Simulation summary

TPSS run on MgLaTiO₄ (space group I4mm) finished: net magnetic moment μ = 0.1 Bohr magnetons per atom
PBEsol run on Ca₂TiVO₆ (space group P4/mmm) finished: net magnetic moment μ = 0.1 Bohr magnetons per atom
PBE+U run on Na₆MnO₄ (space group P6₃mc) finished: net magnetic moment μ = 0.5 Bohr magnetons per atom
PBE run on SmLa (space group R-3m) finished: net magnetic moment μ = 3.2 Bohr magnetons per atom
HSE03 run on rutile-type MnF₂, +1.2% (001) biaxial strain (remark: not the ground state) finished: net magnetic moment μ = 1.7 Bohr magnetons per atom
revPBE run on Fe₂PtNi (space group Pmmm) finished: net magnetic moment μ = 1.6 Bohr magnetons per atom
r2SCAN run on spinel Co₃O₄ (remark: not the ground state) finished: net magnetic moment μ = 0.4 Bohr magnetons per atom
HSEsol run on Sc2Mn2N3Cl3 (space group P-6m2) finished: net magnetic moment μ = 0.7 Bohr magnetons per atom
PBEsol run on HfMo₂VO₈ (space group P4̄m2) finished: net magnetic moment μ = 0.1 Bohr magnetons per atom
PBEsol run on VSeO₄ (space group P2₁/c), FM ordering finished: net magnetic moment μ = 0.2 Bohr magnetons per atom
PBEsol run on MnCoPtNi₉ (space group P4mm) finished: net magnetic moment μ = 0.9 Bohr magnetons per atom
PBE run on ThCr2Si2-type LaCo₂P₂ finished: net magnetic moment μ = 0.2 Bohr magnetons per atom; vs measured: saturation moment per atom 0.156 μB (tetragonal, magnetic measurement)
PBE run on CoZn (space group P6̄m2), +2.25% (0001) biaxial strain, out-of-plane dimension fixed finished: net magnetic moment μ = 0.7 Bohr magnetons per atom
r2SCAN run on InVNbO6 (space group P42nm) finished: net magnetic moment μ = 0.1 Bohr magnetons per atom
PBE run on CoBi₂SnO₆ (space group R3) finished: net magnetic moment μ = 0.1 Bohr magnetons per atom
PBE run on LuMn4Si2 (space group P42/mnm) finished: net magnetic moment μ = 0.0 Bohr magnetons per atom